[DD-PBE0 on HSE06 geometries] monoclinic ZrO2 (space group P2_1/c, No. 14), palladium substitutional on zirconium (PdZr), charge +2, spin 1, about C1 symmetry, nucleus: O with 3 Zr at 2.03 to 2.22 Å, 2.72 Å from the atom with the most spin (remark: a lower, rearranged state exists): a_iso(¹⁷O) = -5.21 MHz, anisotropic ¹⁷O hyperfine coupling constant b (A∥ = a + 2b) = -5.26 MHz, ¹⁷O quadrupole coupling constant = -1.47 MHz, Voronoi spin population of the atom = 0.065 electrons
[PBEsol on HSE06 geometries] α-Al2O3 (space group R-3c, No. 167), silicon substitutional on aluminum next to a germanium substitutional on aluminum (SiAl–GeAl), charge +1, spin 1/2, about C1 symmetry, nucleus: O with 3 Al at 1.85 to 2.00 Å and 1 Ge at 1.87 Å, 1.87 Å from the atom with the most spin (remark: this charge is never the stable one): a_iso(¹⁷O) = -94.2 MHz, anisotropic ¹⁷O hyperfine coupling constant b (A∥ = a + 2b) = -14.1 MHz, Voronoi spin population of the atom = 0.086 electrons
[PBEsol on HSE06 geometries] HfO2 (space group Pca21), W on Hf's site, charge -1, spin 3/2, about C1 symmetry, nucleus: O with 2 Hf at 2.01 to 2.11 Å and 1 W at 2.07 Å, 2.07 Å from the atom with the most spin (remark: the electron may be partly the host's own): a_iso(¹⁷O) = -1.46 MHz, anisotropic ¹⁷O hyperfine coupling constant b (A∥ = a + 2b) = 2.12 MHz, Voronoi spin population of the atom = 0.121 electrons